Calculated properties

PBE0-D3(BJ)//ωB97X-D3(BJ) predicts that the product complex for the gas-phase ligand-exchange reaction Hf(CH₃O)(CH₃)₃ + Al(CH₃)₃ → Hf(CH₃)₄ + Al(CH₃O)(CH₃)₂ (multiplicity = 1) (remark: not checked against measurements) has an enthalpy minus the summed enthalpies of the isolated reactants, all at 298 K of -99.1 kJ/mol.

r²SCAN on r²SCAN+rVV10 geometries gives a free-standing (-111) slab of monoclinic (P21/c) ZrO₂ with 6 cation layers (adsorbate-free, 1 Mg substituted for Zr and 1 O removed per 44 Å² cell, Mg at the film center) (remark: not checked against measurements) a ΔE_sol for host + rock-salt MgO → Mg-doped host + monoclinic ZrO₂ of 1.976 eV per Mg and an unsigned change in vacuum-level step relative to the undoped film of 0.14 eV.

BEEF-vdW on rev-vdW-DF2 geometries predicts that an ordered monolayer of the phosphonic acid C11H26NO3P (R-PO(OH)2 → RPO3H* + H*, R = 11-aminoundecyl, H* on a surface anion) on bare monoclinic ZrO2(-111) (2.25 molecules per nm², 1 per cell) (remark: not checked against measurements; protons moved, so the layer isn't quite the equation's product) has a monolayer formation energy per molecule from the uncoated substrate and the vapor (negative values favorable) of -3.48 eV.

r²SCAN+rVV10 gives a gain peak (mostly the O-H stretch of hydrogen-bonded OH bonded to Si) in the infrared difference spectrum (after less before, reacting groups only, field normal to the surface, 20 cm-1 line width) of the step O-HfBr3* + NH3 → O-HfBr2(NH2)* + HBr (earlier: HfBr4 binds at O-H and loses Br as HBr) on α-cristobalite SiO2(101) with 4.9 single silanols per nm² (1.6 nm² cell) (remark: not checked against measurements; the product may have lower forms) an increase in infrared intensity per cell (equivalent single line of the same height) of 310 km/mol.

DD-RSH-CAM predicts that I on Se's site in wurtzite CdSe (space group P63mc) (remark: this method missed its lab check) has a highest stable charge q of 1 e and a lowest stable charge state q of 0.00 e.

r²SCAN+rVV10//rev-vdW-DF2 gives MoCl₄ adsorbed on (112)-oriented, Si-terminated tetragonal MoSi₂ after prior adsorption of 7.3 H atoms/nm² (surface cell area 1.24 nm²) (remark: the same calculation in rev-vdW-DF2 missed its lab check on clean surfaces; it may split as it lands) a ΔE_ads relative to the clean surface (positive = weaker adsorption) of 0.60 eV.

r²SCAN ΔSCF on HSE06 geometries gives a Ge atom (bonded to 4 Ge at 2.45 to 2.50 Å; 3.2 Å from the defect's centre; 2.0 Å into the Ge from the interface) at interstitial H (charge +1; 4.1 Å into the Ge from the interface) in a stack of GeO₂/Ge(001) (remark: atoms' shifts narrowly missed their lab check; one small model of the interface) a Ge 2p core-level shift (CLS) referenced to the same atom in the defect-free cell of 0.30 eV.

r2SCAN predicts that a Zn atom (bonded to 5 O; 3.59 Å from the defect) at interstitial H (charge -1; as H on metal; nearest metals Zn at 1.7 Å, In at 1.9 Å, In at 2.7 Å, In at 3.1 Å and In at 3.2 Å) in amorphous InZnO_x (In/Zn = 2/1) (remark: not checked against measurements; a learned potential made the glass; usually not the lowest form at this charge; without the cell's charged background, about 0.2 eV higher per unit of positive charge; with the core hole its sign may differ) has an initial-state Zn 1s core-level shift (CLS) from the mean Zn binding energy in the defect-free film of -0.86 eV and a Zn 1s binding energy shift in the initial-state approximation, relative to the same atom without the defect of -0.10 eV.

DD-PBE0 on HSE06 geometries predicts that Hg on Ge's site in diamond-cubic Ge (space group Fd-3m) (at the measured lattice, charge 0, spin 1, about C3v symmetry, nucleus: Hg with 4 Ge at 2.50 to 2.57 Å, part of the defect and with the most spin) (remark: the ground state is unsure; probably depends on the cell's size; sensitive to the k-mesh; rough, as it's sensitive to the k-mesh; the isotropic part lacks core polarization) has a ¹⁹⁹Hg isotropic hyperfine coupling constant A_iso of -185 MHz and an anisotropic ¹⁹⁹Hg hyperfine constant b (A∥ = a + 2b) of -45.5 MHz.

harmonic transition-state theory on r²SCAN+rVV10//rev-vdW-DF2 predicts that the reaction RhCl(PF3)2* + Al* → Rh(PF3)2* + AlCl* on Rh(211) precovered with 5.6 Al per nm² (1.78 nm² cell) (remark: the same calculation in rev-vdW-DF2 missed its lab check on clean surfaces' barriers; an adsorbed state may be short-lived; it may split as it lands; the slab's lower magnetic state isn't used; may be too fast, as any rise to the separated fragments isn't counted) has a log10 k_fwd (s⁻¹ per site, unit coverages) at 200 °C of 12.4, a log10 k_fwd (s⁻¹ per site, unit coverages) at 300 °C of 12.4 and a log10 k_fwd (s⁻¹ per site, unit coverages) at 400 °C of 12.5.

HSE06 on r²SCAN geometries gives an O atom (bonded to 2 In and 1 Zn; 3.93 Å from the defect) at interstitial H (charge +1; as a hydroxyl; nearest metals Zn at 2.3 Å, Zn at 2.6 Å, In at 2.7 Å, Ga at 2.7 Å and Zn at 2.7 Å) in InGaZnO₄ (amorphous, quench rate = 270 K/ps) (remark: such values missed their lab check; a learned potential made the glass) an electric quadrupole coupling constant C_Q of the O-17 nucleus of 2.66 MHz.

binary-encounter-Bethe (BEB) theory on G0W0 levels//ωB97X-D3(BJ) gives gaseous SeO(OH)2 (name: dihydroxooxoselenium) (remark: not checked against measurements) an electron-impact total ionization cross section (TICS) at 12 eV of 0.0925 Å², an electron-impact total ionization cross section (TICS) at 15 eV of 0.764 Å², an electron-impact total ionization cross section (TICS) at 20 eV of 2.45 Å², an electron-impact total ionization cross section (TICS) at 30 eV of 5.19 Å², an electron-impact total ionization cross section (TICS) at 50 eV of 7.87 Å² and an electron-impact total ionization cross section (TICS) at 70 eV of 8.74 Å².

HSE06 gives nitrogen vacancy near the Al₂O₃/Al₀.₂₅Ga₀.₇₅N(0001) interface (3.5 Å into the Al₀.₂₅Ga₀.₇₅N from interface 2 (N-face (000-1) Al₀.₂₅Ga₀.₇₅N against Al₂O₃), site bonded to 4 Ga) (remark: one site in one model; a metastable level; this method missed its lab check) a Franck–Condon (vertical) charge transition level, +1 → 0, above the Al₀.₂₅Ga₀.₇₅N valence band edge of 4.14 eV, a relaxation energy after the vertical transition from charge +1 to 0 of 0.78 eV, a Franck–Condon (vertical) charge transition level, 0 → +1, above the Al₀.₂₅Ga₀.₇₅N valence band edge of 2.39 eV, a relaxation energy after the vertical transition from charge 0 to +1 of 0.97 eV and a total mass-weighted displacement, +1/0 of 3.5 amu^½ Å.

r²SCAN ΔSCF on r²SCAN+rVV10 geometries predicts that a surface In atom (bonded to 5 O, and to S of the adsorbate; 1.4 Å below the adsorbate-free surface's top heavy atom; one of 2 alike) beside the adsorbed product of the step OH* + H2S → SH* + H2O on (111) facet of In₂O₃ in the bixbyite structure, hydroxylated to 3.4 bridging OH per nm² (0.56 nm⁻² coverage) (remark: its lab check passed, but had no case like this; the product may have lower forms) has a ΔBE(In 3d5/2) vs. the substrate peak of 0.21 eV, an In 3d5/2 initial-state shift vs. the substrate line of 0.21 eV and a ΔBE_final(In 3d5/2) vs. substrate peak of 0.00 eV.

HSE06 on r²SCAN geometries gives a Ga atom (bonded to 4 O; 3.18 Å from the defect) at an O vacancy holding one H (charge +1; as H on metal; the missing O was bonded to 1 Ga and 3 Zn; nearest metals Ga at 1.8 Å, Zn at 2.1 Å, Zn at 2.6 Å, Zn at 2.8 Å and Ga at 3.2 Å) in amorphous GaZnO_x (Ga/Zn = 1/5) (remark: such values missed their lab check; a learned potential made the glass) a nuclear quadrupole coupling constant C_Q of ⁷¹Ga of 19.9 MHz.

r²SCAN+rVV10 gives the reaction Si-O + CH3OH → Si-OCH3 + H-O of one molecule with one Si-O bond in Si₂N₂O (amorphous) (at one 1.63 Å bond picked for a low transition state and for a low product, with the attacked Si bonded to 3 O and 1 N, and the leaving O to 2 Si at an angle of 120° to the bond, at the transition state) (remark: a learned potential made the glass; the attacked bond doesn't fully break) an imaginary frequency (rest of the glass fixed) of 731 1/cm, a distance between the attacked Si and the leaving O of 1.87 Å, a separation between the Si under attack and the incoming molecule's O of 1.74 Å, a distance d(O–H) between the molecule's O and the H being transferred of 1.14 Å and a distance of the transferred hydrogen atom from the leaving oxygen atom of 1.26 Å.